Simulation summary

* amorphous InGaZnO₄ with a low mass density of 4.75 g cm⁻³, O atom (bonded to 2 Ga and 1 Zn at 1.83 to 2.07 Å), defect-free quenched configuration #5: HSE06 on r²SCAN geometries (remark: such values missed their lab check; a learned potential made the glass; the sign means little, as η is near 1) quadrupole coupling C_Q of ¹⁷O -5.39 MHz